DFT results

crystal  case  theory  remark  isotropic ¹⁷O hyperfine coupling a [MHz]  axial ¹⁷O hyperfine coupling b (A∥ = a + 2b) [MHz]
baddeleyite-type hafnium oxide  S dopant on an O site neighboring a S dopant on an O site (S<sub>O</sub>–S<sub>O</sub>), charge -1, spin 1/2, on the O site with 3 Hf at a mean 2.08 Å and the O site with 3 Hf at a mean 2.08 Å, about C1 symmetry, nucleus: O with 4 Hf at 2.11 to 2.26 Å, 2.11 Å from the atom with the most spin  r²SCAN on HSE06 geometries  in a test radical the isotropic part was over 25% off the all-electron value  -10.3  -6.46